DFT results

compound	space group	system	theory	remark	result
Ba2BiAlO6	Fm-3m	holes	HSE06+SOC	-	maximum S²σ/τ at 300 K 32 ×10¹⁰ W/(m K² s); maximum S²σ/τ at 600 K 56 ×10¹⁰ W/(m K² s); maximum S²σ/τ at 900 K 69 ×10¹⁰ W/(m K² s)
RbPt(SO4)2	P-1	-	r2SCAN	-	vib. free energy (50 K) 86 meV/atom; vib. free energy (100 K) 84 meV/atom; vib. free energy (200 K) 72 meV/atom; vib. free energy (298 K) 53 meV/atom; vib. free energy (600 K) -35 meV/atom; vib. free energy (1000 K) -204 meV/atom
hexagonal IrRhMg<sub>4</sub>Ge<sub>2</sub>	#187	-	r2SCAN	-	EFG V<sub>zz</sub> (Ir) -4.33 ×10²¹ V/m²; asymmetry parameter of the electric field gradient at Ir 0.00; Ir quadrupolar coupling magnitude 85.4 MHz; Ir NQR frequency ν<sub>NQR</sub> (highest line) 42.7 MHz
AuTe₂Cl	Cmcm	hole transport	r²SCAN+SOC	The undoped crystal's own electrons and holes change the coefficient by 10 μV/K or more up to 10²⁰ per cm³ at 300 K, up to 10²⁰ at 600 K and up to 10²⁰ at 900 K, and the second set's often at heavier doping and lower temperature too. Those values, of which some even have their sign reversed, hang on the overlap, and on giving electrons and holes the same relaxation time. r2SCAN can close a real gap. HSE06 gives these bands no gap	thermopower S with 1e+19 carriers/cm³ at 900 K -8 μV/K
orthorhombic C<sub>6</sub>H<sub>8</sub>BKN<sub>4</sub>	#36	holes	HSE06+SOC	The holes are so heavy that they may hop rather than move in bands, which the calculation assumes	maximum S²σ/τ at 300 K 6.7 ×10¹⁰ W/(m K² s)
tetragonal Pt<sub>3</sub>Rh<sub>12</sub>Cr	#123	-	r²SCAN+SOC	-	MAE per unit volume 1.29 MJ/m³; magnetocrystalline anisotropy energy 1.8 meV per magnetic atom
antifluorite Na<sub>2</sub>Se	#225	N at the Se position	r²SCAN+rVV10 with HSE06 band edges	-	number of singly occupied orbitals in the +3 charge state 2
Ruddlesden-Popper Fe<sub>2</sub>Sr<sub>3</sub>O<sub>6</sub>	#139	-	r²SCAN+SOC	-	μ<sub>orb</sub> of Fe (spins ∥ c) 0.017 μ_B; orbital moment μ<sub>L</sub> of Fe with magnetisation parallel to [1 −1 0] 0.018 μ_B
Ca2MnP2	Ibam	-	r²SCAN+SOC	-	μ<sub>orb</sub> of Mn (spins ∥ [−0.09 1 0]) 0.008 μ_B; μ<sub>orb</sub> of Mn (spins ∥ [1 0.03 0]) 0.008 μ_B
film of cubic C(111) on trigonal CaCd<sub>2</sub>As<sub>2</sub>(0001)	-	-	r²SCAN+rVV10	-	potential step due to the interface dipole 2.08 eV
rhombohedral WSc<sub>6</sub>O<sub>12</sub>	#148	W antisite on the Sc site	r²SCAN with HSE06 band edges	-	E(2−/3−) - E<sub>VBM</sub> 4.57 eV; E<sub>CBM</sub> - E(2−/3−) 0.09 eV
monoclinic In<sub>2</sub>S<sub>3</sub>	#9	-	r²SCAN+rVV10 and r²SCAN	-	hole-polaron mass m<sub>pol</sub> 1.5 m₀
tetragonal IrRhYGe<sub>2</sub>	#119	Mössbauer hyperfine parameters of 193Ir	r2SCAN	-	Ir quadrupole splitting -0.53 mm/s; EFG V<sub>zz</sub> (Ir) -3.43 ×10²¹ V/m²; asymmetry parameter of the electric field gradient at Ir 0.00
monoclinic Pt<sub>2</sub>RhNi<sub>8</sub>	#12	-	r²SCAN+SOC	-	μ<sub>orb</sub> of Rh (spins ∥ [0.49 0 1]) 0.056 μ_B; μ<sub>orb</sub> of Pt (spins ∥ [0.49 0 1]) 0.097 μ_B; μ<sub>orb</sub> of Rh (spins ∥ [−0.37 0 1]) 0.063 μ_B; μ<sub>orb</sub> of Pt (spins ∥ [−0.37 0 1]) 0.106 μ_B
Sc2Rh5AuB2	P4/mbm	-	r2SCAN	-	EFG V<sub>zz</sub> (Au) 3.82 ×10²¹ V/m²; asymmetry parameter of the electric field gradient at Au 0.00
ScIrAl	Pnma	-	r2SCAN	-	EFG V<sub>zz</sub> (Ir) 22.1 ×10²¹ V/m²; asymmetry parameter of the electric field gradient at Ir 0.28
Cmce CoGe2(110) on I-42d ZnSiAs2(101)	-	-	r²SCAN+rVV10	-	potential step due to the interface dipole -0.02 eV
BaZnO2	P3121	Mn on Zn's site, in the growth that favours it most	r²SCAN with HSE06 band edges	-	E<sub>form</sub> at the VBM (q = 0) 0.44 eV
triclinic WCu<sub>2</sub>O<sub>4</sub>	#2	Ta at the W position, 2i site at (0.49, 0.07, 0.82), under the growth conditions most favorable for the defect	r²SCAN with HSE06 band edges	further charges may be stable	midgap formation energy 0.05 eV
Y2Pd3AuSi4	P-4m2	197Au Mössbauer spectrum	r2SCAN	-	Au quadrupole splitting -0.78 mm/s; EFG V<sub>zz</sub> (Au) -7.38 ×10²¹ V/m²; asymmetry parameter of the electric field gradient at Au 0.00
melt-quenched amorphous W<sub>53</sub>Pt<sub>24</sub>Ni<sub>5</sub>Si<sub>18</sub>	-	-	r2SCAN	a learned potential made the glass	modulus of elasticity 160.843 GPa
wurtz-stannite AgCd<sub>2</sub>GaS<sub>4</sub>(100)/trigonal BiPO<sub>4</sub>(10-10) stack	-	-	r²SCAN+rVV10 with HSE06 band edges	-	VBO (AgCd<sub>2</sub>GaS<sub>4</sub> − BiPO<sub>4</sub>) 2.16 eV; CBO (AgCd<sub>2</sub>GaS<sub>4</sub> − BiPO<sub>4</sub>) -0.53 eV
Al<sub>0.75</sub>In<sub>0.25</sub>N/Ga<sub>0.6875</sub>Al<sub>0.3125</sub>N heterostructure, pseudomorphic on GaN(0001)	-	-	HSE06+SOC	the electron barrier from the first layer into the second missed its lab check	CBO (Ga0.6875Al0.3125N − Al0.75In0.25N) 0.319 eV
monoclinic ReNa<sub>3</sub>Rb<sub>2</sub>O<sub>6</sub>	#12	Rb self-interstitial	r²SCAN with HSE06 band edges	further charges may be stable	photoluminescence linewidth at 300 K for recombination of a valence-band hole with the defect in charge state 0 0.59 eV